the (100) monoclinic Ba2Sr3Ca4 surface (C2/m, No. 12) (thickness t = 8.3 Å) was studied in r²SCAN+SOC (remark: doubtful: it includes the strain energy of another functional's geometry), where its γ_surf equals 0.47 J m⁻².
Within optPBE-vdW, the (100) tetragonal HoRu2Si2 surface (I4/mmm, No. 139) (thickness t = 4.1 Å) (remark: doubtful: it includes the strain energy of another functional's geometry) is found to have a γ_surf of 2.12 J m⁻².
The (100) surface of Zn5SSe2Te2 (I-4m2) (4.1 Å film) was studied in PET-OMAD-S (machine-learned potential), where its γ_surf equals 0.30 J m⁻².
Within PBEsol, the (11-20) rhombohedral Sc4Ag2ZnGa surface (R-3m, No. 166) (thickness t = 9.5 Å) is found to have a γ_surf of 1.35 J m⁻².
The (110) surface of ScZrRuFe (F-43m) (11.1 Å film) was studied in HSE06 (remark: doubtful: it includes the strain energy of another functional's geometry), where its γ_surf equals 1.43 J m⁻².
the (110) orthorhombic BaScAgS2Se surface (Cmcm, No. 63) (thickness t = 3.8 Å) was studied in r²SCAN+rVV10, where its γ_surf equals 0.76 J m⁻².
the (110) orthorhombic PdGe surface (thickness t = 7.6 Å) was studied in r²SCAN+SOC (remark: doubtful: it includes the strain energy of another functional's geometry), where its γ_surf equals 1.30 J m⁻².
the (100) tetragonal Zr4RhGe surface (I422, No. 97) (thickness t = 6.5 Å) was studied in HISS+SOC (remark: doubtful: it includes the strain energy of another functional's geometry), where its γ_surf equals 2.12 J m⁻².
Within rev-vdW-DF2, the (100) orthorhombic La3Pd surface (Pnma, No. 62) (thickness t = 10.8 Å) (remark: doubtful: it includes the strain energy of another functional's geometry) is found to have a γ_surf of 1.01 J m⁻².
the (100) monoclinic PtCuAl4 surface (C2/m, No. 12) (thickness t = 20.2 Å) was studied in PET-OMat-S (machine-learned potential), where its γ_surf equals 1.16 J m⁻².
the (11-20) trigonal BaFeTeO6 surface (P312, No. 149) (thickness t = 7.6 Å) was studied in MACE-MPA-0 (machine-learned potential), where its γ_surf equals 0.65 J m⁻².
the (100) monoclinic Y2Cu2O5 surface (C2/m, No. 12) (thickness t = 22.9 Å) was studied in r2SCAN, where its γ_surf equals 0.79 J m⁻².
the (100) tetragonal SrMnIrP2 surface (I-4m2, No. 119) (thickness t = 7.9 Å) was studied in MACE-MPA-0 (machine-learned potential), where its γ_surf equals 1.13 J m⁻².
the (010) monoclinic MgCdHgTe3 surface (Cm, No. 8) (thickness t = 9.2 Å) was studied in HSE06, where its γ_surf equals 0.23 J m⁻².
The (100) surface of SrPtAl2Si (I4mm) (6.3 Å film) was studied in PBEsol, where its γ_surf equals 1.24 J m⁻².
the (110) cubic AuSb surface (Fm-3m, No. 225) (thickness t = 6.0 Å) was studied in PBEsol, where its γ_surf equals 0.68 J m⁻².
the (100) monoclinic Cs2Tl3Cl5 surface (C2/m, No. 12) (thickness t = 6.7 Å) was studied in PBEsol, where its γ_surf equals 0.19 J m⁻².
Within r2SCAN, the (010) surface of ScZrGe4 (Amm2) (3.8 Å film) is found to have a γ_surf of 1.38 J m⁻².
The (010) surface of RbBeCl3 (Cmc21) (20.6 Å film) was studied in LDA (remark: doubtful: it includes the strain energy of another functional's geometry), where its γ_surf equals 0.22 J m⁻².
the (11-20) rhombohedral Mg4RhAu2Ag surface (R-3m, No. 166) (thickness t = 4.5 Å) was studied in optPBE-vdW (remark: doubtful: it includes the strain energy of another functional's geometry), where its γ_surf equals 0.99 J m⁻².
Within LDA, the (010) orthorhombic Y2BiSbO8 surface (Cmmm, No. 65) (thickness t = 7.2 Å) (remark: doubtful: it includes the strain energy of another functional's geometry) is found to have a γ_surf of 0.74 J m⁻².
the (110) tetragonal WPd8 surface (I4/mmm, No. 139) (thickness t = 11.6 Å) was studied in SG4 (remark: doubtful: it includes the strain energy of another functional's geometry), where its γ_surf equals 1.78 J m⁻².
the (100) orthorhombic SrNi5P2 surface (Immm, No. 71) (thickness t = 9.1 Å) was studied in r2SCAN, where its γ_surf equals 1.30 J m⁻².
Within LDA, the (11-20) rhombohedral BaIr surface (R-3m, No. 166) (thickness t = 8.7 Å) (remark: doubtful: it includes the strain energy of another functional's geometry) is found to have a γ_surf of 1.04 J m⁻².